Computed values

compound & case & method & remark & relative phase energy E − E(rutile) [meV per formula unit] \\
\hline
α-PbO2-type TiO2 with 1 Zn for Ti and 2 Sb for Ti in 16 formula units & lowest arrangement found, stress-free & HSE06 on r2SCAN+rVV10 geometries & the same calculation in r2SCAN+rVV10 missed its lab check; the rutile cell can't hold a distortion that may lower it; these methods wrongly put other TiO2 phases below rutile; the α-PbO2-type cell's phonons weren't tested & 1.0 \\